DFT results

1. Cd2Zn3Se3S2 (space group Cmc21): HSE06 theoretical band gap Eg 2.26 eV
2. cubic Na2WO4: DD-r2SCANH with spin-orbit coupling theoretical band gap Eg 8.88 eV